Formula & Space group & Case & Method & Remark & Result \\
\hline
α-WP$_{2}$ & - & +3% biaxial strain in the (100) plane & HSE06 & - & average DOS within approximately ±0.2 eV of the Fermi level 0.154 states/eV per atom; energy relative to the unstrained structure 32.21 meV atom⁻¹; ⟨σ$_{∥}$⟩ (tension positive) 11.42 GPa \\
cubic ScZrRuCo & F$\bar{4}$3m, cubic & - & r2SCAN+SOC & doubtful: a missing or small moment may come from starting with too little spin, or none & average DOS within approximately ±0.2 eV of the Fermi level 0.436 states/eV per atom \\